When HgMnBr₄ (R3̄m) is calculated with r2SCAN+U+rVV10, the shortest Mn–Br bond length is 2.72 angstrom and the shortest Hg–Br bond length is 2.81 angstrom. When Li3NpSn2S6 (C2/m) is calculated with DFT-r2SCAN, the V/N is 20.8 A^3/atom.